At the DFT-LDA level, ZrZnAlIn (Pmmm) (remark: doubtful: it includes the strain energy of another functional's geometry) shows an alloy formation enthalpy from the P4/mmm parent compounds ZrZnAl<sub>2</sub> and ZrZnIn<sub>2</sub> of 18.26 meV atom⁻¹.